{"formula": "LaNiPdZn", "sg": "R3m, rhombohedral", "xc": "r2SCAN meta-GGA", "product of resistivity and electron mean free path along the least favourable axis [×10⁻¹⁶ Ω m²]": 23.7}
{"formula": "Mg2Ir2Ge", "sg": "P4/mbm, tetragonal", "xc": "r2SCAN meta-GGA", "product of resistivity and electron mean free path along the least favourable axis [×10⁻¹⁶ Ω m²]": 23.1}
{"formula": "Ba2Au3Ga4Sn", "sg": "P-4m2, tetragonal", "xc": "r2SCAN meta-GGA", "product of resistivity and electron mean free path along the least favourable axis [×10⁻¹⁶ Ω m²]": 35.1}
{"formula": "DyFe2Si2", "sg": "I4/mmm, tetragonal", "xc": "r2SCAN meta-GGA", "product of resistivity and electron mean free path along the least favourable axis [×10⁻¹⁶ Ω m²]": 26.1, "current spin polarisation P [%]": 87}
{"formula": "Y5PdTe4", "sg": "I4/m, tetragonal", "xc": "r2SCAN+rVV10", "product of resistivity and electron mean free path along the least favourable axis [×10⁻¹⁶ Ω m²]": 49.3, "current spin polarisation P [%]": -28}
{"formula": "SrMg4Rh2", "sg": "P4_2/mnm, tetragonal", "xc": "r2SCAN meta-GGA", "product of resistivity and electron mean free path along the least favourable axis [×10⁻¹⁶ Ω m²]": 18.0}
{"formula": "La2AgSi", "sg": "P2_1/m, monoclinic", "xc": "r2SCAN meta-GGA", "product of resistivity and electron mean free path along the least favourable axis [×10⁻¹⁶ Ω m²]": 45.8, "current spin polarisation P [%]": 36}
{"formula": "Ac2Al3Si", "sg": "Pmm2, orthorhombic", "xc": "r2SCAN meta-GGA", "product of resistivity and electron mean free path along the least favourable axis [×10⁻¹⁶ Ω m²]": 33.7}